Relaxed structures from a DFT study of TiAl (P4/mmm); L10 structure, in tension along [100]

They can include metastable forms, forms that only their symmetry keeps from distorting, and reference structures, such as a clean host or a free molecule. Many lattices were held, and may come from another functional.

The crystal (TiAl), relaxed in r2SCAN with its tensile strain held at 1% and its other strains free:
{"group": "Cmmm", "cell": {"a": 3.963, "b": 4.015, "c": 4.05}, "sites": [["Al", "2c", 0, 0.5, 0.5], ["Ti", "2a", 0, 0, 0]]}

The crystal (TiAl), relaxed in r2SCAN with its tensile strain held at 2.5% and its other strains free:
{"group": "Cmmm", "cell": {"a": 3.945, "b": 4.075, "c": 4.032}, "sites": [["Al", "2c", 0, 0.5, 0.5], ["Ti", "2a", 0, 0, 0]]}

The crystal (TiAl), relaxed in r2SCAN with its tensile strain held at 5% and its other strains free:
{"group": "Cmmm", "cell": {"a": 3.914, "b": 4.174, "c": 4.008}, "sites": [["Al", "2c", 0, 0.5, 0.5], ["Ti", "2a", 0, 0, 0]]}

The crystal (TiAl), relaxed in r2SCAN with its tensile strain held at 7.5% and its other strains free:
{"group": "Cmmm", "cell": {"a": 3.884, "b": 4.273, "c": 3.988}, "sites": [["Al", "2c", 0, 0.5, 0.5], ["Ti", "2a", 0, 0, 0]]}

The crystal (TiAl), relaxed in r2SCAN with its tensile strain held at 10% and its other strains free:
{"group": "Cmmm", "cell": {"a": 3.897, "b": 4.373, "c": 3.923}, "sites": [["Al", "2c", 0, 0.5, 0.5], ["Ti", "2a", 0, 0, 0]]}

The crystal (TiAl), relaxed in r2SCAN with its tensile strain held at 12.5% and its other strains free:
{"group": "Cmmm", "cell": {"a": 3.918, "b": 4.472, "c": 3.852}, "sites": [["Al", "2c", 0, 0.5, 0.5], ["Ti", "2a", 0, 0, 0]]}

The crystal (TiAl), relaxed in r2SCAN with its tensile strain held at 15% and its other strains free:
{"group": "Cmmm", "cell": {"a": 3.974, "b": 4.572, "c": 3.746}, "sites": [["Al", "2c", 0, 0.5, 0.5], ["Ti", "2a", 0, 0, 0]]}

The crystal (TiAl), relaxed in r2SCAN with its tensile strain held at 17.81% and its other strains free:
{"group": "Cmmm", "cell": {"a": 4.075, "b": 4.683, "c": 3.58}, "sites": [["Al", "2c", 0, 0.5, 0.5], ["Ti", "2a", 0, 0, 0]]}

The crystal (TiAl), relaxed in r2SCAN with its tensile strain held at 17.5% and its other strains free:
{"group": "Cmmm", "cell": {"a": 4.058, "b": 4.671, "c": 3.606}, "sites": [["Al", "2c", 0, 0.5, 0.5], ["Ti", "2a", 0, 0, 0]]}

The crystal (TiAl), relaxed in PBEsol with its tensile strain held at 1% and its other strains free:
{"group": "Cmmm", "cell": {"a": 3.941, "b": 3.994, "c": 4.027}, "sites": [["Al", "2c", 0, 0.5, 0.5], ["Ti", "2a", 0, 0, 0]]}

The crystal (TiAl), relaxed in PBEsol with its tensile strain held at 2.5% and its other strains free:
{"group": "Cmmm", "cell": {"a": 3.919, "b": 4.054, "c": 4.011}, "sites": [["Al", "2c", 0, 0.5, 0.5], ["Ti", "2a", 0, 0, 0]]}

The crystal (TiAl), relaxed in PBEsol with its tensile strain held at 5% and its other strains free:
{"group": "Cmmm", "cell": {"a": 3.88, "b": 4.152, "c": 3.992}, "sites": [["Al", "2c", 0, 0.5, 0.5], ["Ti", "2a", 0, 0, 0]]}

The crystal (TiAl), relaxed in PBEsol with its tensile strain held at 7.5% and its other strains free:
{"group": "Cmmm", "cell": {"a": 3.862, "b": 4.251, "c": 3.956}, "sites": [["Al", "2c", 0, 0.5, 0.5], ["Ti", "2a", 0, 0, 0]]}

The crystal (TiAl), relaxed in PBEsol with its tensile strain held at 10% and its other strains free:
{"group": "Cmmm", "cell": {"a": 3.864, "b": 4.35, "c": 3.904}, "sites": [["Al", "2c", 0, 0.5, 0.5], ["Ti", "2a", 0, 0, 0]]}

The crystal (TiAl), relaxed in PBEsol with its tensile strain held at 12.5% and its other strains free:
{"group": "Cmmm", "cell": {"a": 3.879, "b": 4.449, "c": 3.843}, "sites": [["Al", "2c", 0, 0.5, 0.5], ["Ti", "2a", 0, 0, 0]]}

The crystal (TiAl), relaxed in PBEsol with its tensile strain held at 15% and its other strains free:
{"group": "Cmmm", "cell": {"a": 3.887, "b": 4.548, "c": 3.797}, "sites": [["Al", "2c", 0, 0.5, 0.5], ["Ti", "2a", 0, 0, 0]]}

The crystal (TiAl), relaxed in PBEsol with its tensile strain held at 16.25% and its other strains free:
{"group": "Cmmm", "cell": {"a": 3.933, "b": 4.597, "c": 3.725}, "sites": [["Al", "2c", 0, 0.5, 0.5], ["Ti", "2a", 0, 0, 0]]}

The crystal (TiAl), relaxed in PBEsol with its tensile strain held at 18.12% and its other strains free:
{"group": "Cmmm", "cell": {"a": 4.031, "b": 4.671, "c": 3.585}, "sites": [["Al", "2c", 0, 0.5, 0.5], ["Ti", "2a", 0, 0, 0]]}

The crystal (TiAl), relaxed in PBEsol with its tensile strain held at 17.5% and its other strains free:
{"group": "Cmmm", "cell": {"a": 3.991, "b": 4.647, "c": 3.641}, "sites": [["Al", "2c", 0, 0.5, 0.5], ["Ti", "2a", 0, 0, 0]]}

The crystal (TiAl), relaxed in RPBE with its tensile strain held at 1% and its other strains free:
{"group": "Cmmm", "cell": {"a": 4.01, "b": 4.064, "c": 4.092}, "sites": [["Al", "2c", 0, 0.5, 0.5], ["Ti", "2a", 0, 0, 0]]}

The crystal (TiAl), relaxed in RPBE with its tensile strain held at 2.5% and its other strains free:
{"group": "Cmmm", "cell": {"a": 3.99, "b": 4.124, "c": 4.076}, "sites": [["Al", "2c", 0, 0.5, 0.5], ["Ti", "2a", 0, 0, 0]]}

The crystal (TiAl), relaxed in RPBE with its tensile strain held at 5% and its other strains free:
{"group": "Cmmm", "cell": {"a": 3.956, "b": 4.225, "c": 4.054}, "sites": [["Al", "2c", 0, 0.5, 0.5], ["Ti", "2a", 0, 0, 0]]}

The crystal (TiAl), relaxed in RPBE with its tensile strain held at 7.5% and its other strains free:
{"group": "Cmmm", "cell": {"a": 3.923, "b": 4.326, "c": 4.036}, "sites": [["Al", "2c", 0, 0.5, 0.5], ["Ti", "2a", 0, 0, 0]]}

The crystal (TiAl), relaxed in RPBE with its tensile strain held at 10% and its other strains free:
{"group": "Cmmm", "cell": {"a": 3.921, "b": 4.426, "c": 3.99}, "sites": [["Al", "2c", 0, 0.5, 0.5], ["Ti", "2a", 0, 0, 0]]}

The crystal (TiAl), relaxed in RPBE with its tensile strain held at 12.5% and its other strains free:
{"group": "Cmmm", "cell": {"a": 3.937, "b": 4.527, "c": 3.926}, "sites": [["Al", "2c", 0, 0.5, 0.5], ["Ti", "2a", 0, 0, 0]]}

The crystal (TiAl), relaxed in RPBE with its tensile strain held at 15% and its other strains free:
{"group": "Cmmm", "cell": {"a": 3.959, "b": 4.627, "c": 3.862}, "sites": [["Al", "2c", 0, 0.5, 0.5], ["Ti", "2a", 0, 0, 0]]}

The crystal (TiAl), relaxed in RPBE with its tensile strain held at 18.75% and its other strains free:
{"group": "Cmmm", "cell": {"a": 4.122, "b": 4.778, "c": 3.616}, "sites": [["Al", "2c", 0, 0.5, 0.5], ["Ti", "2a", 0, 0, 0]]}

The crystal (TiAl), relaxed in RPBE with its tensile strain held at 17.5% and its other strains free:
{"group": "Cmmm", "cell": {"a": 4.055, "b": 4.728, "c": 3.712}, "sites": [["Al", "2c", 0, 0.5, 0.5], ["Ti", "2a", 0, 0, 0]]}
